Task: estimate the PET-MAD-S 1.6 (machine-learned potential) result for Sn2CdPbSe4 [#10] (uniaxial strain ε = -0.75% along [100]) (remark: without LO-TO splitting).
Answer: top zone-centre optical mode 149 cm^-1

Q: What does DFT (LDA) give for HgSnSe2 [#186] (remark: without LO-TO splitting)?
A: The top zone-centre optical mode is 213 cm^-1.

Task: estimate the DFT-HSE06 result for HfFeGa5 [P4/mmm] (remark: without LO-TO splitting).
Answer: top zone-centre optical mode 304 cm^-1

Task: estimate the r²SCAN+D3(BJ) result for SiSSe [#46] (remark: without LO-TO splitting).
Answer: top zone-centre optical mode 589 cm^-1